formula; symmetry; system; functional; remark; result
polar orthorhombic (Pca21) Hf0.5Zr0.5O2 with Ti on 6.25% of the cation sites; -; (111) film at +1% biaxial strain, one quasi-random Hf15Zr15Ti2O64 cell; r2SCAN+rVV10; -; "effective coordination number of Ti 5.6; mean bond length of Ti 1.996 Å; effective coordination number of Hf 6.7; mean bond length of Hf 2.133 Å; effective coordination number of Zr 6.7; mean bond length of Zr 2.147 Å"
monoclinic B4C; Cm, monoclinic; tungsten interstitial (W_i); r2SCAN with HSE06 band edges; "a lower state may be missing; a charge may not be stable; such peaks were too low in GaN"; emission peak if radiative (electron capture at charge +1) 2.00 eV
clean amorphous InGaZnO4; -; "C atom (bonded to 3 H and Si; C-Si 1.85 Å) of intact adsorbed SiMe3(NHSiMe3), coverage 0.86 per nm²"; r2SCAN+rVV10; "one small patch, and a learned potential made the glass; a bond of the surface opens"; "shortest bond length C-H 1.09 Å; longest bond length C-H 1.10 Å; height above the adsorbate-free surface's top heavy atom -0.9 Å"
amorphous In-Ga-Zn-O (In:Ga:Zn = 2:1:2); -; "In atom (neighbours O at 2.07, 2.14, 2.15, 2.16 and 2.22 Å; nearest metal Ga at 2.93 Å; 5.01 Å from the defect) at an O vacancy (charge +1; the missing O was bonded to 3 In and 1 Zn; nearest metals In at 2.0 Å, Zn at 2.1 Å, In at 2.2 Å, In at 2.6 Å and Zn at 3.6 Å)"; LAK on r2SCAN geometries; "a learned potential made the glass; this form is never the stable one in HSE06"; "net s spin on the atom (in its PAW sphere) 0.002 electrons; net p spin on the atom (in its PAW sphere) 0.000 electrons; net d spin on the atom (in its PAW sphere) 0.000 electrons"
hydroxylated monoclinic ZrO2(-111), with 4.5 bridging OH per nm²; -; "tricarbonyl(trimethylenemethane)ruthenium adsorbed on a full inhibitor layer of acetylacetone (enol) (bound by Hacac + OH* → C5H7O2* + H2O; 3.0 per nm²), 1.33 nm² cell, gas at 10 Pa"; transition-state theory on r2SCAN+rVV10; "not checked against measurements; with estimated vibrations"; log10 of the equilibrium fractional coverage by the intact molecule, ignoring reactions (250 °C) -9.9
reaction GeCl2Br(g) + e⁻ → GeClBr(g) + Cl⁻(g); -; -; PBE0-D3(BJ)//ωB97X-D3(BJ); not checked against measurements; thermochemical threshold energy at 0 K -1.44 eV
bare (111) face of copper; -; "HfI4 adsorbed on a full inhibitor layer of pyridine (bound by pyridine → C5H4N* + ½ H2; 4.7 per nm²), less one molecule per cell,, 1.48 nm² cell"; transition-state theory on optB88-vdW//r2SCAN+rVV10; "not checked against measurements; the inhibitors move aside, over an unknown barrier; with estimated vibrations"; "Arrhenius activation energy of molecular desorption (250 °C) 1.15 eV; log10 of the rate constant of molecular desorption in s⁻¹ (150 °C) 4.5; log10 of the rate constant of molecular desorption in s⁻¹ (250 °C) 7.1; log10 of the rate constant of molecular desorption in s⁻¹ (350 °C) 8.9"
splitting of Ti(CH3)2Cl2* into Ti(CH3)Cl2* and CH3* on Al-terminated γ-TiAl(110); -; -; optB88-vdW//rev-vdW-DF2; the same calculation in rev-vdW-DF2 missed its lab check; activation barrier from the adsorbed reactant 0.74 eV
orthorhombic RhBi3; Pnma, orthorhombic; r2SCAN structure, axes b < a < c; LAK + Boltzmann transport with a constant mean free path; "the same calculation in r2SCAN missed its lab check; without dispersion, so weakly bound layers or chains may lie too far apart; the mean Hall coefficient's sign depends on the scattering that is assumed; so anisotropic that a polycrystal's value can lie far from the mean"; "ordinary weak-field Hall coefficient at 295 K (negative if electron-like) (field along a) 0.807 ×10⁻¹⁰ m³/C; ordinary weak-field Hall coefficient at 295 K (negative if electron-like) (field along b) 0.993 ×10⁻¹⁰ m³/C; ordinary weak-field Hall coefficient at 295 K (negative if electron-like) (field along c) 4.45 ×10⁻¹⁰ m³/C; ordinary weak-field Hall coefficient at 295 K (negative if electron-like) (averaged over directions) 2.08 ×10⁻¹⁰ m³/C"
Si-Si oxidation by H2O2(aq) at Si(OH)F-Si (edge of H-passivated Si10 cage, Si(100) cluster model); -; 3 further explicit waters, etchant at 1 mol/L, multistep oxidation; ωB97M-V/SMD//B3LYP-D4; this method missed its lab check; "gas-phase electronic part of the Gibbs energy barrier at 25 °C -24.0 kJ/mol; continuum solvation part of the Gibbs energy barrier at 25 °C 28.5 kJ/mol; zero-point part of the Gibbs energy barrier at 25 °C 4.6 kJ/mol; thermal enthalpy part of the Gibbs energy barrier at 25 °C -3.8 kJ/mol; entropic (-TΔS) part of the Gibbs energy barrier at 25 °C 63.9 kJ/mol"
H-covered GaN(0001)-(2×2) surface with N adatoms; -; neutral O atom on N's site, 1.05 nm² cell; r2SCAN+rVV10; "includes a rearrangement of the surface; the polar slab has an unscreened field"; mean length of the O atom's bonds to the host (in an adatom's place) 2.09 Å
Ge (Fd-3m) with N on 0.781% of the Ge sites (3.4×10²⁰ cm⁻³); -; periodic array of neutral dopants, at the undoped r2SCAN lattice, no spin-orbit coupling, conduction band edge taken at L; r2SCAN; "not checked against measurements; one dopant per cell can't show mixed charge states"; number of free carriers per dopant in the host's bands 0.00
rock-salt BaO; -; stress-free, space group Fm-3m, pseudocubic axes a ≤ b ≤ c, single domain at 0 K and fixed strain; LDA; "this method missed its lab check; the soft mode is very sensitive to the pseudopotentials"; "static permittivity along a 95.3; static permittivity along b 95.3; static permittivity along c 95.3"
AlCl3 on W(110) precovered with 0.5 ML O in threefold hollow sites, (2×1) cell; -; coverage 0.88 per nm², intact; rev-vdW-DF2; "not checked against measurements; at best metastable, as a reacted form is lower in r2SCAN+rVV10"; adsorption energy (against half a free Al2Cl6 molecule) -1.04 eV
CH3CHC adsorbate on an ε-TaN(10-11) slab with N termination; -; -; rev-vdW-DF2; this method missed its lab check; formation energy (against CH4(g) and H2(g)) 1.82 eV
gaseous ScCl; -; name: scandium monochloride; ωB97X-D3(BJ); a ground state's spin is unsure; Sc-Cl distance 2.260 Å
reaction Rh(C2H4)2Cp(g) + SiHCl3(g) + 3/2 H2(g) → RhSi(s) + CpH(g) + 2 C2H4(g) + 3 HCl(g); -; -; ωB97M(2) with measured sublimation enthalpies and rev-vdW-DF2's formation energy of the solid; the same calculation in ωB97M-V missed its lab check; reaction enthalpy at 298 K 1.06 eV
slab of Si(111) whose top-layer atoms are each capped with one H; -; etch step (*Si)GeH2F + HCl(g) → *SiH + GeH2ClF(g) (HCl breaking the last Ge-Si back bond), 1.15 nm² cell; rev-vdW-DF2//r2SCAN+rVV10; r2SCAN+rVV10 missed its lab check on barriers; "activation barrier (from the adsorbed state) 1.43 eV; transition-state energy (relative to the separated reactants) 1.12 eV; reverse barrier (from the adsorbed products) 1.53 eV"
the gas-phase reaction GaH2 → GaH + H; -; -; PBE0-D3(BJ); not checked against measurements; "bond dissociation enthalpy at 298 K 168.3 kJ/mol; reaction entropy at 298 K and 1 bar 90 J/(mol K)"
HfSiO4; I41/amd; La on Hf's site, charge -1; r2SCAN; -; "Bader charge of O (mean over 4 atoms 2.3 Å from the defect's centre) -1.49 e; Bader charge of O (mean over 4 atoms 2.5 Å from the defect's centre) -1.50 e; Bader charge of Si (mean over 2 atoms 3.1 Å from the defect's centre) 3.19 e; Bader charge of Hf (mean over 4 atoms 3.6 Å from the defect's centre) 2.73 e; Bader charge of Si (one atom 3.7 Å from the defect's centre) 3.19 e"
amorphous In-Ga-Zn-O (In:Ga:Zn = 2:2:1); -; Ga atom (bonded to 4 O at 1.85 to 1.88 Å), defect-free, quenched sample 2; r2SCAN with semicore states; "such values missed their lab check; a learned potential made the glass"; quadrupole coupling C_Q of ⁷¹Ga 17.0 MHz
diamond (C); -; substitutional gallium dopant (Ga_C), net spin 2 μB at charge +1 and 1 μB at charge 0; HISS; such values missed their lab check; "vertical emission energy if radiative (electron capture at charge +1) 5.51 eV; vertical photoionization energy (hole release from charge +1) 0.51 eV"
cubic Ge; Fd-3m, cubic; interstitial Cu at the Lomer edge dislocation, Burgers vector 1/2⟨110⟩, line along ⟨110⟩, glide plane (001), core structure: 5/7 ring, one defect per 16.1 Å of line; r2SCAN; the crystal between the cell's cores is strongly sheared; "distance from Cu to its nearest atom (at the core, charge +1) 2.48 Å; Löwdin charge of Cu (at the core, charge +1) 0.77 e; distance of its best site from the core's centre (charge +1) 2.5 Å; excess Voronoi volume of its best site in the clean core (charge +1) 13.9 %"
the Σ37 (743)[-111] symmetric tilt grain boundary in CsCl-type NiAl; -; -; PBEsol; "not checked against measurements; a lower structure may exist; may depend on the cell's size"; grain boundary energy 0.916 J/m²
Sc + Lu system (two neutral atoms in free space); -; lowest electronic state found, relative to the separate atoms; scalar-relativistic r2SCAN; not checked against measurements; "interaction energy (0.3 Å apart) 8470.4 eV; interaction energy (0.35 Å apart) 5637.8 eV; interaction energy (0.4 Å apart) 3857.3 eV; interaction energy (0.45 Å apart) 2680.9 eV; interaction energy (0.5 Å apart) 1906.6 eV; interaction energy (0.6 Å apart) 1036.4 eV"
AuAl2; Fm-3m; fluorite-type structure, in shear on (001) along [100], other stresses relaxed; r2SCAN; -; "volume change (at 1.4% shear strain) 0.0 %; volume change (at 3.5% shear strain) 0.0 %; volume change (at 7% shear strain) -0.1 %; volume change (at 10.5% shear strain) -0.4 %; volume change (at 14% shear strain) -0.7 %"
MoOCl4 adsorbed on TiN(111), with a full layer of O in the places of the next N; -; coverage 1.08 per nm², intact; vdW-DF2; "not checked against measurements; an idealized termination; a bond of the surface opens"; adsorption energy (negative if bound) -2.24 eV
OH-terminated α-Al2O3(0001) with 15.3 bridging OH nm⁻²; -; "band of the O-H stretch of OH bonded to two Al (the higher in wavenumber of 2 such; 2 modes per cell) at the reacting site before the step O-H* + Hf(MeCp)2Me(OMe) → O-Hf(MeCp)2(OMe)* + CH4, 1.4 nm² cell"; PBEsol; "not checked against measurements; rough, from few k-points"; infrared intensity (per cell, summed over both in-plane directions) 8.9 km/mol
reaction Si2H6* + I* → SiH3SiH2* + HI* on Si-terminated TaSi2(10-12) precovered with 6.5 I per nm²; -; 1.53 nm² cell; harmonic transition-state theory on optB88-vdW//rev-vdW-DF2; "the same calculation in rev-vdW-DF2 missed its lab check on clean surfaces' barriers; the surface itself rearranges; an adsorbed state may be short-lived; the barrier may be too high, as the path starts above the reactants' lowest state; the layer rearranges into a higher form than its reference, and a lower one may exist; the search may have missed a lower arrangement of the layer; only an estimate, as no saddle converged"; "log10 of the forward rate constant in s⁻¹ (200 °C, per site at unit coverages) -19.9; log10 of the forward rate constant in s⁻¹ (300 °C, per site at unit coverages) -14.7; log10 of the forward rate constant in s⁻¹ (400 °C, per site at unit coverages) -11.0; log10 of the backward rate constant in s⁻¹ (300 °C, per site at unit coverages) -7.1"
the reaction SiBr2Cl2* → SiBr2Cl* + Cl* on Si-terminated hexagonal MoSi2(10-11); -; -; harmonic transition-state theory on RPBE//rev-vdW-DF2; the reactant is unbound in this method, so this means little; "log10 of the forward rate constant in s⁻¹ (200 °C) 1.6; log10 of the forward rate constant in s⁻¹ (300 °C) 3.5; log10 of the forward rate constant in s⁻¹ (400 °C) 4.8"
near-interface trivalent silicon (two Si back bonds, one O back bond), ZrO2/SiO2 bilayer on Si(001); -; 0.5 Å into the Si from interface 4, the lower (001) face of Si against SiO2; r2SCAN; "one site in one model; the same calculation in HSE06 failed its lab check"; effective correlation energy U (charge 0) 0.86 eV
quartz (SiO2); P3221, trigonal; arsenic substituting for oxygen (As_O), net spin 1 μB at charge +2 and 0 μB at charge +1, in a metastable form at charge +1; r2SCAN; "it has rearranged away from the named sites; a lower electronic state was found; a lower state was found; such values missed their lab check"; "relaxation energy (charge +2, from the geometry of charge +1) 0.96 eV; Huang Rhys factor (charge +2, from the geometry of charge +1) 21; effective phonon energy (charge +2, along the +2/+1 configuration coordinate) 34 meV; relaxation energy (charge +1, from the geometry of charge +2) 0.98 eV; Huang Rhys factor (charge +1, from the geometry of charge +2) 22; effective phonon energy (charge +1, along the +2/+1 configuration coordinate) 34 meV"